DFT results

HfSi5Mo2Ru4 [I4/mmm] was studied in HSE06, where its theoretical E_gap equals 0.00 eV.

LaNiAs [P63/mmc] was studied in SevenNet-0 (machine-learned potential) (remark: without LO-TO splitting), where its highest Γ-point phonon frequency equals 217 cm^-1.